DFT results

## Ru(C2H5)(CO)* → Ru(C2H5)* + CO* on Ru(10-11)
harmonic transition-state theory on rev-vdW-DF2 results
remark: this method missed its lab check on barriers
log10(kf/s⁻¹) at 200 °C: 12.1
log10(kf/s⁻¹) at 300 °C: 12.3
log10(kf/s⁻¹) at 400 °C: 12.5
common logarithm of the rate constant of the back reaction in s⁻¹ per site, at 300 °C and unit coverages: 8.8

## H–O bond cleavage in adsorbed OH on W(110), leaving H* and O*
harmonic transition-state theory on r²SCAN+rVV10//rev-vdW-DF2 results
remark: the same calculation in rev-vdW-DF2 missed its lab check on barriers
log10(kf/s⁻¹) at 200 °C: 8.9
log10(kf/s⁻¹) at 300 °C: 9.7
log10(kf/s⁻¹) at 400 °C: 10.2
common logarithm of the rate constant of the back reaction in s⁻¹ per site, at 300 °C and unit coverages: -3.3

## CH2OH* → CH2* + OH* on Mo(321)
harmonic transition-state theory on r²SCAN+rVV10//rev-vdW-DF2 results
remark: the same calculation in rev-vdW-DF2 missed its lab check on barriers
log10(kf/s⁻¹) at 200 °C: 10.1
log10(kf/s⁻¹) at 300 °C: 10.6
log10(kf/s⁻¹) at 400 °C: 11.0
common logarithm of the rate constant of the back reaction in s⁻¹ per site, at 300 °C and unit coverages: -7.7

## TiBr4* + H* → TiBr3* + HBr* step on the (100) surface of TiN with mixed N/Ti termination
harmonic transition-state theory on rev-vdW-DF2 results
remark: this method missed its lab check on barriers; freeing the products takes more than this barrier; only an estimate, as no saddle converged; a reactant or product has no intact minimum
log10 of the forward reaction rate per site in s⁻¹ at unit coverages and 200 °C: -6.4
log10 of the forward reaction rate per site in s⁻¹ at unit coverages and 300 °C: -2.9
log10 of the forward reaction rate per site in s⁻¹ at unit coverages and 400 °C: -0.4

## the reaction Ru(CO)2* → Ru(CO)* + CO* on Al-terminated RuAl(100)
harmonic transition-state theory on RPBE//rev-vdW-DF2 results
log10(kf/s⁻¹) at 200 °C: -11.0
log10(kf/s⁻¹) at 300 °C: -7.0
log10(kf/s⁻¹) at 400 °C: -4.1
common logarithm of the rate constant of the back reaction in s⁻¹ per site, at 300 °C and unit coverages: 4.2

## reaction between surface-bound AlCl and H that leaves Al and HCl adsorbed on the (111) plane of copper
harmonic transition-state theory on r²SCAN+rVV10//rev-vdW-DF2 results
remark: the same calculation in rev-vdW-DF2 missed its lab check on barriers; only an estimate, as no saddle converged
log10 of the forward reaction rate per site in s⁻¹ at unit coverages and 200 °C: -9.9
log10 of the forward reaction rate per site in s⁻¹ at unit coverages and 300 °C: -5.4
log10 of the forward reaction rate per site in s⁻¹ at unit coverages and 400 °C: -2.3

## reaction Ti(Cp)* → Ti* + (Cp)* on Si/Ti-terminated C54-TiSi2(131) (axes a < b < c)
harmonic transition-state theory on rev-vdW-DF2 results
remark: this method missed its lab check on barriers; a much lower path may exist
log10(kf/s⁻¹) at 200 °C: -4.8
log10(kf/s⁻¹) at 300 °C: -1.7
log10(kf/s⁻¹) at 400 °C: 0.5
common logarithm of the rate constant of the back reaction in s⁻¹ per site, at 300 °C and unit coverages: 4.4

## the reaction cyclo[CH(SiI3)CHCHCHCH]* → (Cp)* + SiI3* on Ru/Si-terminated CsCl-type RuSi(110)
harmonic transition-state theory on rev-vdW-DF2 results
remark: this method missed its lab check on barriers
log10(kf/s⁻¹) at 200 °C: 6.9
log10(kf/s⁻¹) at 300 °C: 8.1
log10(kf/s⁻¹) at 400 °C: 9.0
common logarithm of the rate constant of the back reaction in s⁻¹ per site, at 300 °C and unit coverages: -6.0
log10 of the reactive sticking coefficient at 300 °C: 0.0

## the reaction RhCl(CO)2* + BH2* → Rh(CO)2* + BH2Cl* on Rh(211)
harmonic transition-state theory on rev-vdW-DF2 results
remark: this method missed its lab check on barriers
log10 of the forward reaction rate per site in s⁻¹ at unit coverages and 200 °C: 2.4
log10 of the forward reaction rate per site in s⁻¹ at unit coverages and 300 °C: 4.2
log10 of the forward reaction rate per site in s⁻¹ at unit coverages and 400 °C: 5.5
common logarithm of the rate constant of the back reaction in s⁻¹ per site, at 300 °C and unit coverages: 7.1

## reaction CCHCH2CCCH2CH2CHO* + O* → CCHCH2CCCH2CH2CO* + OH* on the Ir(211) surface
harmonic transition-state theory on optB88-vdW//rev-vdW-DF2 results
remark: the same calculation in rev-vdW-DF2 missed its lab check on barriers
log10 of the forward reaction rate per site in s⁻¹ at unit coverages and 200 °C: -4.3
log10 of the forward reaction rate per site in s⁻¹ at unit coverages and 300 °C: -1.2
log10 of the forward reaction rate per site in s⁻¹ at unit coverages and 400 °C: 1.0
common logarithm of the rate constant of the back reaction in s⁻¹ per site, at 300 °C and unit coverages: -3.9

## elementary step SiF* → F* + Si* on the Si-terminated NiSi2(111) slab
harmonic transition-state theory on r²SCAN+rVV10//rev-vdW-DF2 results
remark: the same calculation in rev-vdW-DF2 missed its lab check on barriers
log10(kf/s⁻¹) at 200 °C: 6.8
log10(kf/s⁻¹) at 300 °C: 7.8
log10(kf/s⁻¹) at 400 °C: 8.5
common logarithm of the rate constant of the back reaction in s⁻¹ per site, at 300 °C and unit coverages: 2.4

## formation of MoO(NH3)* and OH* from MoO(NH3)(OH)* on the Mo/N-terminated (001) facet of β-phase Mo2N
harmonic transition-state theory on r²SCAN+rVV10//rev-vdW-DF2 results
remark: the same calculation in rev-vdW-DF2 missed its lab check on barriers
log10(kf/s⁻¹) at 200 °C: 1.4
log10(kf/s⁻¹) at 300 °C: 3.3
log10(kf/s⁻¹) at 400 °C: 4.7
common logarithm of the rate constant of the back reaction in s⁻¹ per site, at 300 °C and unit coverages: 12.9